Computed values

At the r2SCAN+rVV10 level, La4Sb3Te in I4/mmm shows a B_0 of 59 GPa. At the r2SCAN+rVV10 level, Eu₃As₂S₈ in R-3c, no. 167 shows a B_0 of 33 GPa. At the r2SCAN level, D022-TiGa3 in I4/mmm shows a B_0 of 113 GPa. At the r2SCAN level, Al₃NiY₁₀ in P6₃/mmc, no. 194 shows a B_0 of 54 GPa. According to r2SCAN, InPt₄La₂Si₃ in P-4m2, no. 115 has a B_0 of 142 GPa. At the r2SCAN+rVV10 level, Ag₂As₂Se₅ in C2/m, no. 12 shows a B_0 of 27 GPa. According to r2SCAN+rVV10, Sr5PdP in P21/m has a B_0 of 17 GPa. At the r2SCAN+rVV10 level, Cu₂C₄N₂H₃SCl in P-1, no. 2 shows a B_0 of 23 GPa. According to r2SCAN, AlPt₄Pd₄ in I4/mmm, no. 139 has a B_0 of 220 GPa. According to r2SCAN, FeSeS in P21/c has a B_0 of 138 GPa. At the r2SCAN level, GaV₃ in Cmcm, no. 63 shows a B_0 of 158 GPa. According to r2SCAN, NiTi₃N in Cmcm, no. 63 has a B_0 of 192 GPa.